We ran r2SCAN meta-GGA on the (210) surface of SrCaTi2O6 [Pmc21] (ending in O over O and O) and found that its tensile surface stress averaged over directions is 0.9 N/m.

When the (110) CoGeO3 surface [C2/c, no. 15] (top layer O, then Co) is calculated with r²SCAN+U, the tensile surface stress averaged over directions is 1.3 N/m.

We ran r2SCAN meta-GGA on a (101)-oriented surface of VRhZn intermetallic [P4/nmm, no. 129] (top layer VZn, then 2 Rh) and found that its tensile surface stress averaged over directions is 3.1 N/m.

We ran r2SCAN meta-GGA on a (010)-oriented surface of Na4AuTl intermetallic [Fmmm, no. 69] (top layer half a plane of Na2Tl2, then 3 Na) and found that its tensile surface stress averaged over directions is 0.0 N/m.